Computed values

We ran transition-state theory on r2SCAN+rVV10 (no better than guessing on published processes) on the initial uptake of bis(ethylcyclopentadienyl)ruthenium after the inhibitor hexafluoroacetylacetone (enol) (100 Pa; a layer with a one-molecule gap in each cell wherever it stays) on bare Cu(111) versus methylated amorphous SiO2 (a model of SiOCH), with 2.8 Si-CH3 and 1.4 OH per nm² (precursor at 10 Pa) (remark: this method missed its lab check on sticking probabilities; first steps on ideal surfaces, not a film's selectivity; one patch of a glass that a learned potential made; the slab may have a lower form; this approach missed its lab check on selectivity; uptake on Cu(111) may be too high; uptake on SiOCH may be too high) and found that its log10 of the relative uptake rate on Cu(111) versus SiOCH at 250 °C is 12.6 and its log10 of the relative uptake rate on Cu(111) versus SiOCH at 350 °C is 9.9.